RPBE run on B diffusion along the coincidence interface of Rh(111) with N-terminated wurtzite AlN(000-1), lattices matched 4:3 by surface cells, in-plane rotation 30°, AlN lattice strained to fit by -0.1% and -0.1% (remark: the same calculation in r2SCAN missed its lab check; an idealized interface) finished: interstitial B migration energy along [-101] = 1.36 eV, interstitial B migration energy along [1-21] = 1.36 eV
r2SCAN on HSE06 geometries run on monoclinic zirconia, F-N pair (FO–NO), charge +1, spin 1/2, on the O site with 3 Zr at a mean 2.09 Å and the O site with 3 Zr at a mean 2.09 Å, about C1 symmetry, nucleus: Zr with 5 O at 2.04 to 2.23 Å, 1 F at 2.20 Å and 1 N at 2.20 Å, 2.2 Å from the atom with the most spin (remark: this charge is never the stable one) finished: ⁹¹Zr quadrupole coupling constant C_Q = -36.2 MHz, Voronoi spin population of the atom = -0.011 electrons
HSE06 run on 3C-silicon carbide, Au dopant on a Si site (AuSi), ground-state structure at each charge state q (remark: the spin is unsure; not checked against measurements) finished: (+1/0) donor level above the valence band = 0.57 eV, dε(+1/0)/dP, referenced to the VBM = 4 meV/GPa, linear pressure coefficient of E_CBM − ε(+1/0) = -7 meV/GPa
PBEsol (partly with r2SCAN force constants) + T-matrix and Boltzmann transport run on c-boron phosphide, Co interstitial (Coᵢ), q = +1, S = 2/2, without phonon–carrier scattering, n_def = 1×10²⁰ cm⁻³ (remark: the same calculation in r2SCAN missed its lab check on dopants that give free carriers; leaves out scattering by the defect's spin or reorientation; from a small supercell, whose images affect the defect strongly) finished: mode-averaged phonon-defect scattering rate at 1.5 THz with only the interatomic force constants (IFCs) perturbed = 0.0028 ns⁻¹, mode-averaged phonon-defect scattering rate at 2 THz with only the interatomic force constants (IFCs) perturbed = 0.010 ns⁻¹, mode-averaged phonon-defect scattering rate at 3 THz with only the interatomic force constants (IFCs) perturbed = 0.076 ns⁻¹, mode-averaged phonon-defect scattering rate at 4 THz with only the interatomic force constants (IFCs) perturbed = 0.42 ns⁻¹, mode-averaged phonon-defect scattering rate at 6 THz with only the interatomic force constants (IFCs) perturbed = 15 ns⁻¹, mode-averaged phonon-defect scattering rate at 8 THz with only the interatomic force constants (IFCs) perturbed = 74 ns⁻¹